According to PET-OMAD-S (machine-learned potential), MgH2WO5 (space group #2) has a V/N of 11.9 Å3/atom.